Compound, Case, Functional, Remark, Result
"monoclinic ZrO2, space group P21/c, doped with calcium (6.25% of cation sites) and containing 3.12% compensating oxygen vacancies", "ε_xx = ε_yy = +2% referred to the polar phase's (001) plane, this phase's own lowest-energy orientation, one SQS realization, Zr30Ca2O62", PBEsol, not checked against measurements; the polar phase is strongly distorted, energy relative to the polar Pca21 film -66.9 meV per formula unit
CH3NH2(ads) → CH2NH2(ads) + H(ads) on Al-terminated D023-ZrAl3(110), -, optB88-vdW//rev-vdW-DF2, not checked against measurements, reaction energy (each species adsorbed separately) -0.13 eV